Calculated properties

(111) surface of iridium carrying 1.0 Cl per nm² on the terrace, etch step *IrCl3 + *Cl → IrCl4(g) (the Ir is an adatom, and takes Cl from the terrace), in-plane supercell area: 1.02 nm2 / rev-vdW-DF2//r2SCAN+rVV10 (remark: not checked against measurements) / activation barrier 0.52 eV / reverse barrier (from the adsorbed products) 0.54 eV
gaseous IrI2 / PBE0-D3(BJ) (remark: spin-orbit coupling is treated only roughly) / energy of the broken-symmetry doublet relative to the quartet 49.4 kJ/mol
hydrogenated amorphous silicon carbide (SiC:H) with 42% H (modelled as Si40C44H60), one Xe atom, at one cell's bottleneck, centred 1.45 Å from the nearest atom of the undisturbed glass, closest contact Xe to H 2.53 Å / r2SCAN+rVV10 (remark: not checked against measurements; the glass is a bond-switching model) / barrier to permeation (highest point of the easiest path through the glass, relative to the free gas) 2.16 eV / barrier to diffusion (highest point of the easiest path through the glass, relative to the lowest site) 2.06 eV / zero-point correction to the barrier to permeation 0.01 eV
Cu (Fm-3m), free-standing 0.83 nm thick (111) film, 4 atomic layers / PBEsol on rescaled r2SCAN geometries (remark: this method missed its lab check on elements' work functions) / work function 4.91 eV
Mo (Im-3m), substitutional aluminum dopant (AlMo) / LAK + defect scattering theory / residual resistivity in the dilute limit 6.20 μΩ cm per at.%
a-In–Ga–Zn–O with cation ratio In:Ga:Zn = 4:2:3, O atom (bonded to 2 In and 1 Ga; 3.00 Å from the defect) at interstitial H (charge +1; as a hydroxyl; nearest metals Zn at 2.5 Å, In at 2.6 Å, In at 2.9 Å, In at 3.1 Å and Ga at 3.2 Å) / r2SCAN (remark: such values missed their lab check; a learned potential made the glass) / quadrupole coupling C_Q of ¹⁷O 3.99 MHz / field-gradient asymmetry η 0.35
Sn-O bond breaking by H2O in the water-solvated Sn(OH)3-OSn(OH)3 cluster model of SnO2, model with 2 extra explicit waters, bond hydrolysis in pure water / LC-ωPBE-D3(BJ)/SMD//B3LYP-D4 (remark: this method missed its lab check; includes the metal's uptake of water; the metal may hold too few waters; forms with a further bridge, which can be much lower, were left out) / Gibbs energy of the reactant complex relative to the separated reactants (25 °C) -68.5 kJ/mol / Gibbs energy of the product complex relative to the separated reactants (25 °C) -27.9 kJ/mol
O vacancy near the interface of monoclinic-phase HfO2(001) on an amorphous SiO2 layer, 0.8 Å from interface 2 on the m-HfO2 side, 2-fold Hf-coordinated site / HSE06 (remark: one site in one model; this method missed its lab check) / transition level above valence band of amorphous SiO2 (+1/0) 4.81 eV / transition level below conduction band of amorphous SiO2 (+1/0) 2.66 eV / transition level above valence band of monoclinic HfO2 (0/-1) 5.42 eV / transition level below conduction band of monoclinic HfO2 (0/-1) 0.26 eV / transition level above valence band of amorphous SiO2 (0/-1) 6.03 eV / transition level below conduction band of amorphous SiO2 (0/-1) 1.44 eV